{"compound": "aluminum nitride (AlN)", "system": "vacancy–C complex (Vac_N–C_N), lowest-energy structure taken separately for each charge", "method": "DD-r2SCAN", "remark": "not checked against measurements", "relaxation volume ΔV_rel of the 0 charge state [Å3]": 2.8, "biaxial strain coefficient of the formation energy, (001) plane, tensile strain positive, charge state q = 0 [meV/%]": -95, "dE_f/dε for uniaxial stress ∥ [100] (ε > 0 in tension, q = 0, min. over orientations) [meV/%]": -38, "maximum ∂E_form/∂ε over orientations, uniaxial tension along [100] with lateral relaxation, charge state 0 [meV/%]": -24}
{"compound": "the reaction SiH3N(CH3)2* → N(CH3)2* + SiH3* on ScSi(010)", "method": "non-spin-polarized r2SCAN+rVV10//rev-vdW-DF2", "remark": "the same calculation in rev-vdW-DF2 missed its lab check; these minima needn't be the lowest", "forward activation energy from the local minimum immediately preceding the transition state [eV]": 0.221, "reverse barrier height measured from the first local minimum past the saddle point [eV]": 0.403}
{"compound": "α-quartz SiO2", "space_group": "P3221", "system": "P on Si's site next to interstitial O, in its lowest form at each charge", "method": "r2SCAN meta-GGA", "remark": "not checked against measurements", "trap level Et − Ev (−/0) [eV]": 2.47, "pressure dependence of the (0/-1) level above EV, d(ET − EV)/dP [meV/GPa]": 79, "∂(E_CBM − ε(0/-1))/∂P [meV/GPa]": 14}
{"compound": "alpha-arsenic telluride", "space_group": "C2/m", "system": "As-site Ga (Ga_As), 4i Wyckoff site, 6 Te neighbours, mean distance 2.88 Å, chemical potentials set to the elemental phases", "method": "r2SCAN+rVV10 with HSE06 band edges", "remark": "not checked against measurements", "defect formation energy at mid-gap [eV]": -0.42, "preferred defect charge q with the electron chemical potential at mid-gap [e]": 0.00}
{"compound": "monoclinic zirconia", "space_group": "P2₁/c", "system": "Zr-site Li (Li_Zr), total spin moment of 1 μB in the -2 charge state and 0 μB in the -3 charge state", "method": "HSE06 hybrid DFT", "remark": "one charge is never the lowest (negative U); from an extrapolated curve; such values missed their lab check", "E_rel (q = -2, from the q = -3 geometry) [eV]": 1.25, "Huang–Rhys factor S for relaxation in charge state -2 from the geometry of charge state -3": 28}
{"compound": "gaseous PMe", "system": "name: methylphosphorus", "method": "CCSD(T)//ωB97X-D3(BJ)", "remark": "not checked against measurements", "ionisation energy (vertical) [eV]": 9.07, "adiabatic ionisation potential (AIP) [eV]": 8.89, "vertical electron affinity (VEA) [eV]": 0.52, "electron affinity E(optimized neutral) − E(optimized anion) [eV]": 0.60, "E(neutral) − E(anion) at the anion's equilibrium geometry [eV]": 0.59}
{"compound": "Hf(NEtMe)4 adsorbed on Si0.5Ge0.5(100)-(2×1), with one H on each dimer atom", "system": "coverage 0.41 per nm², intact", "method": "HSE06-D3//r2SCAN+rVV10", "remark": "not checked against measurements; one random arrangement of the alloy", "E_ads (negative for stable adsorption) [eV]": -0.92}
{"compound": "F at an interstitial site in amorphous In-Ga oxide (In:Ga = 3:1 at. ratio)", "system": "fluoride site at q = -1, F–In bond lengths 2.12 and 2.21 Å, Fermi level at the CBM, referenced to ½F₂", "method": "HSE06 (relaxed in HSE06)", "remark": "a learned potential made the glass; not checked against measurements; one site in one model", "energy of formation for charge state -1 [eV]": -2.76}
{"compound": "silicon (Si)", "space_group": "Fd3̄m", "system": "B on Si's site at the perfect 60° dislocation, Burgers vector 1/2⟨110⟩, line along ⟨110⟩, glide plane (111), core structure: glide set, with a 5/7 ring and its core atoms paired along the line, one defect per 15.4 Å of line", "method": "HSE06 on r2SCAN geometries", "remark": "the same calculation in r2SCAN missed its lab check", "defect–dislocation binding energy for q = -1, positive for attraction [eV]": 0.56}
{"compound": "dissociation of adsorbed Si₂H₆ into 2 adsorbed SiH₃ on Ru(0001) at an O precoverage of 5.9 nm⁻²", "system": "cell cross-section 1.02 nm^2", "method": "harmonic transition-state theory on r2SCAN+rVV10//rev-vdW-DF2", "remark": "the same calculation in rev-vdW-DF2 missed its lab check on clean surfaces' barriers; an adsorbate has partly split; it may split as it lands", "lg(k_fwd/s⁻¹) at 200 °C": 6.3, "lg(k_fwd/s⁻¹) at 300 °C": 7.5, "lg(k_fwd/s⁻¹) at 400 °C": 8.3}
{"compound": "SiI2OCH3 adsorbed on Si-terminated HfSi(210) (axes b < c < a)", "method": "r2SCAN+rVV10//rev-vdW-DF2", "remark": "the same calculation in rev-vdW-DF2 missed its lab check", "formation energy, gas references CH₄, H₂O, SiH₄, HI and H₂ [eV]": -3.51}
{"compound": "Ga–In pair (neutral atoms, isolated)", "system": "lowest-lying state found, measured from the free-atom dissociation limit", "method": "scalar-relativistic Hartree-Fock", "remark": "not checked against measurements", "E_int at R = 1.3 Å [eV]": 45.12, "E_int at R = 1.4 Å [eV]": 29.66, "E_int at R = 1.5 Å [eV]": 19.74, "E_int at R = 1.6 Å [eV]": 13.22, "E_int at R = 1.8 Å [eV]": 5.840, "E_int at R = 2 Å [eV]": 2.342}
{"compound": "MoSe₂/WSe₂/MoSe₂ trilayer with AbA CaC AcA stacking (bottom to top)", "system": "bottom-up stacking notation, uppercase anions, strained into a commensurate 1×1 cell", "method": "rev-vdW-DF2", "remark": "not checked against measurements", "unit-cell parameter [angstrom]": 3.296, "binding energy per interface between layers [meV/Å²]": 22.72, "potential step (top vacuum minus bottom vacuum) [mV]": 54.4, "2D electric polarization along the upward surface normal [pC/m]": 0.482}
{"compound": "amorphous In-Zn-O with In:Zn = 1:3", "system": "O atom (of a hydroxyl; neighbours Zn at 2.05 Å (which has 4 O), Zn at 2.09 Å (4 O), Zn at 2.13 Å (5 O); H at 0.968 Å; 0.97 Å from the defect) at interstitial H (charge +1; as a hydroxyl; nearest metals Zn at 2.3 Å, Zn at 2.4 Å, Zn at 2.5 Å, Zn at 2.6 Å and Zn at 2.7 Å)", "method": "HSE06 ΔSCF on r2SCAN geometries", "remark": "a learned potential made the glass; without the cell's charged background, about 0.2 eV higher per unit of positive charge", "O 1s core-level shift (CLS) from the mean O binding energy in the pristine film [eV]": 1.45}
{"compound": "amorphous InGaZnO₄", "system": "In atom (bonded to 5 O; to 6 O without the defect; 2.44 Å from the defect) at an O vacancy (charge 0; the missing O was bonded to 2 In and 2 Zn; nearest metals In at 1.4 Å, Zn at 1.8 Å, In at 2.4 Å, Zn at 2.8 Å and In at 3.8 Å)", "method": "r2SCAN meta-GGA", "remark": "such values missed their lab check, which had only other elements; a learned potential made the glass; the sign means little, as η is near 1", "indium-115 quadrupolar coupling C_Q [MHz]": 208, "electric-field-gradient (EFG) asymmetry η": 0.94}
{"compound": "zinc-blende BP", "space_group": "F-43m", "system": "Ge on B's site, charge +1, no free-carrier scattering, 1e20 defects/cm³", "method": "r2SCAN + T-matrix and Boltzmann transport", "remark": "this method missed its lab check on dopants that give free carriers", "lattice thermal conductivity κL at 300 K for a boundary mean free path of 20 nm [W/(m·K)]": 27.0, "lattice thermal conductivity κL at 300 K for a boundary mean free path of 100 nm [W/(m·K)]": 59.1, "lattice thermal conductivity κL at 300 K for a boundary mean free path of 1000 nm [W/(m·K)]": 98.4}